{"formula": "WMo2Ge4Si2", "sg": "Fmm2", "case": "(110) surface, 8.0 Å film", "xc": "MACE-MPA-0 (machine-learned potential)", "surface energy [J/m2]": 1.7}
{"formula": "(100)-oriented monoclinic Na2ZnPH surface", "sg": "P2_1/m", "case": "17.9 Å thin film", "xc": "DFT (r2SCAN)", "surface energy [J/m2]": 0.3}
{"formula": "(11-20)-oriented rhombohedral CoNi2Cu surface", "sg": "R-3m", "case": "7.4 Å thin film", "xc": "PET-OMat-S (machine-learned potential)", "surface energy [J/m2]": 2.3}
{"formula": "VS", "sg": "P-6m2", "case": "(11-20) surface, 9.3 Å film", "xc": "DFT (PBEsol)", "surface energy [J/m2]": 1.6}
{"formula": "(11-20)-oriented rhombohedral FeCo3Ni3 surface", "sg": "R3m", "case": "6.1 Å thin film", "xc": "optPBE-vdW", "remark": "doubtful: it includes the strain energy of another functional's geometry", "surface energy [J/m2]": 2.4}
{"formula": "(10-10)-oriented hexagonal ScAuIn surface", "sg": "P6_3/mmc", "case": "12.4 Å thin film", "xc": "DFT (r2SCAN)", "surface energy [J/m2]": 1.3}
{"formula": "(001)-oriented tetragonal Rb2SrSnTe4 surface", "sg": "I-42m", "case": "11.9 Å thin film", "xc": "rev-vdW-DF2", "remark": "doubtful: it includes the strain energy of another functional's geometry", "surface energy [J/m2]": 0.5}
{"formula": "(100)-oriented tetragonal LaNiGa3 surface", "sg": "I-4m2", "case": "6.3 Å thin film", "xc": "HISS+SOC", "remark": "doubtful: it includes the strain energy of another functional's geometry", "surface energy [J/m2]": 1.2}
{"formula": "(010)-oriented monoclinic CdSn5Se6 surface", "sg": "C2/m", "case": "12.5 Å thin film", "xc": "DFT (PBEsol)", "surface energy [J/m2]": 0.3}
{"formula": "(100)-oriented tetragonal Mg3Hg2Se5 surface", "sg": "I-4m2", "case": "4.3 Å thin film", "xc": "PET-OMAD-S (machine-learned potential)", "surface energy [J/m2]": 0.3}
{"formula": "(010)-oriented orthorhombic W7Ag surface", "sg": "Cmmm", "case": "11.1 Å thin film", "xc": "hybrid DFT (HSE06)", "remark": "doubtful: it includes the strain energy of another functional's geometry", "surface energy [J/m2]": 3.2}
{"formula": "(010)-oriented monoclinic Sr2CoReO6 surface", "sg": "P2_1/c", "case": "11.0 Å thin film", "xc": "BEEF-vdW", "remark": "not the ground state; doubtful: it includes the strain energy of another functional's geometry", "surface energy [J/m2]": 1.1}
{"formula": "Ag", "sg": "Fm-3m", "case": "(311) surface, 4.9 Å film", "xc": "PET-MAD-S 1.6 (machine-learned potential)", "surface energy [J/m2]": 1.1, "experiment": "Ag (Fm-3m): mean surface energy 1.13 J/m² (solid-vapor)"}
{"formula": "CaH2PbO2Br2", "sg": "Cm", "case": "(010) surface, 7.8 Å film", "xc": "r²SCAN+rVV10", "remark": "doubtful: it includes the strain energy of another functional's geometry", "surface energy [J/m2]": 0.5}
{"formula": "HgS", "sg": "Pmmn", "case": "(001) surface, 12.4 Å film", "xc": "DFT (PBEsol)", "remark": "doubtful: the cell's symmetry or starting geometry may have kept it from a lower structure", "surface energy [J/m2]": 0.4}
{"formula": "(11-20)-oriented hexagonal molybdenum monoarsenide surface", "sg": "P-6m2", "case": "8.3 Å thin film", "xc": "rMS-RPBEl", "remark": "doubtful: it includes the strain energy of another functional's geometry", "surface energy [J/m2]": 1.9}